Computed values

| crystal | symmetry | case | functional | remark | result |
|---|---|---|---|---|---|
| half-Heusler BiNiZr | - | Pt$_\text{Ni}$ defect, on 1 of 8 sublattice sites | SevenNet-l3i5 (machine-learned potential) | - | substitutional energy -1.13 eV |
| ordered Mg$_{0.5}$Hg$_{0.5}$Se | I-42d, tetragonal | neutral Vac$_\text{Mg}$ defect, 32-atom host supercell, chemical potentials taken from the elemental phases | LDA | doubtful: it includes the strain energy of another functional's geometry | defect formation enthalpy ΔH$_{f}$ 4.79 eV |
| HfZrSn$_{2}$S$_{8}$ (hafnium zirconium tin sulfide) | P2/m, monoclinic | neutral Vac$_\text{Sn}$ defect (site 2 of 2), supercell of 24 atoms | vdW-DF-C09 | - | theoretical HOMO-LUMO gap 0.000 eV |
| ZrHfS$_{2}$Se$_{2}$ | C2/m, monoclinic | free-standing 2D crystal, 3-layer slab | rVV10 | - | direction-averaged hole mass m$_{h}$ (harmonic mean) 0.225 m_e |
| ordered In$_{0.75}$Ga$_{0.25}$Se | Pm, monoclinic | free-standing 2D crystal, 2-layer slab | PBEsol+D3 | doubtful | valence band maximum below the vacuum level 5.72 eV |
| AuCl2 | Cmce | - | r2SCAN+D3(BJ) | - | near-Fermi-level density of states (DOS, window half-width ≈ 0.4 eV) 0.467 states/eV per atom |
| V5RhPt4 | P4/mmm | - | vdW-DF-cx | - | near-Fermi-level density of states (DOS, window half-width ≈ 0.4 eV) 0.879 states/eV per atom |
| Ca-Au-In-Ga compound CaAuInGa | C2/m, monoclinic | (100) face, t$_{film}$ = 10.4 Å | HISS | doubtful: it includes the strain energy of another functional's geometry | surface energy γ 0.78 J m-2 |